[rev-vdW-DF2] Mo(CO)6 adsorbed on the silicon-terminated (112) face of tetragonal MoSi2 already covered with 2.4 chlorine atoms per square nanometer, surface cell area 1.65 nm²: Mo-C bond length within the adsorbate = 2.06 Å, C-O bond length within the adsorbate = 1.15 Å
[rev-vdW-DF2] MoO(CH2CHCHCH2)/Mo(110) adsorption system (remark: close to its periodic image, so may depend on the cell's size): Mo-C bond length within the adsorbate = 2.29 Å, Mo-H bond length within the adsorbate = 1.97 Å, Mo-O bond length within the adsorbate = 2.06 Å